- TlCuS [Pnma]: DFT-r2SCAN density 6.94 g/cm³, energy above competing phases 27 meV/atom, cohesive energy 3.31 eV/atom
- (112̄0) trigonal Al₂Pd₂Si surface [No. 164]: DFT-r2SCAN work function 4.80 eV
- Eu2CrTaO6 [Pn-3]: r²SCAN+U largest atomic moment 6.79 μB, magnetisation 1.05 T, size of the spin polarisation at Fermi level 100 %, lead of parallel spins over the best other order -48 meV per magnetic atom
- tetragonal Cd₄KP₃ [No. 123]: DFT-PBE formation energy -0.18 eV/atom
- orthorhombic AsReTe [No. 31], non-spin-polarized: DFT-r2SCAN computed least direct gap 0.11 eV
- rhombohedral BaFe₂O₈P₂ [No. 148]: r²SCAN+U formation energy -2.53 eV/atom
- 1T-vanadium ditelluride: DFT-PBEsol density 7.11 g/cm³, states at Fermi level 0.78 per eV per atom
- ScPtHg [F-43m]: DFT-r2SCAN magnetic moment 0.00 μB/atom